Computed values

Within LDA, monoclinic Al3B3N4Sb2 (Cm) is found to have an average first-shell bond length around the Sb site of 2.444 angstrom. Within rev-vdW-DF2, monoclinic AlBSb2 (C2/m) is found to have an average first-shell bond length around the Sb site of 2.320 angstrom.